cinnabar-type mercury telluride, +2% equibiaxial strain in (0001), other strain components zero
functional: GGA-PBE
nearest-neighbor distance averaged over all atoms: 2.726 Å
shortest Hg–neighbor distance in the first coordination shell: 2.726 Å
maximum distance from Hg to its first-shell neighbors: 2.726 Å

Cs4SnS4 in P-43m, +1.5% [110] uniaxial strain, lateral dimensions fixed
functional: GGA-PBE
nearest-neighbor distance averaged over all atoms: 2.933 Å
shortest S–neighbor distance in the first coordination shell: 2.439 Å
maximum distance from S to its first-shell neighbors: 2.440 Å